DFT results

When gaseous SbCl2 (name: antimony dichloride) is calculated with PBE0-D3(BJ)//ωB97X-D3(BJ) (remark: not checked against measurements), the vertical ionization energy is 8.41 eV, the adiabatic ionisation energy is 8.33 eV and the vertical electron affinity is 1.58 eV.
When gaseous SiF3Cl (name: chlorotrifluorosilane) is calculated with r2SCAN-D4//ωB97X-D3(BJ) (remark: this method's mean absolute error is over its lab check's limit), the vertical ionization energy is 12.99 eV and the adiabatic electron affinity (EA_a) is 0.26 eV.
When gaseous MnS2 (name: manganese disulfide) is calculated with CCSD(T)//ωB97X-D3(BJ) (remark: not checked against measurements), the vertical ionization energy is 9.22 eV, the adiabatic ionization potential with rearrangement of the cation is 8.45 eV, the vertical electron affinity is 3.16 eV, the adiabatic electron affinity (EA_a) is 3.17 eV and the vertical detachment energy of the anion is 3.19 eV.
We ran CCSD(T)//ωB97X-D3(BJ) on gaseous IBr (name: iodine monobromide) (remark: not checked against measurements) and found that its vertical ionization energy is 9.68 eV, its adiabatic ionisation energy is 9.69 eV and its adiabatic electron affinity (EA_a) is 2.48 eV.